Simulation summary

1. 2H-WSe₂ (P6₃/mmc), molybdenum–hydrogen complex (Mo(W)–Hᵢ), 2H polytype, experimental lattice parameters, 0 charge state, C2v-symmetric: RPBE average H–W bond length (2 bonds of the defect H, 72-site supercell, single k-point) 1.888 Å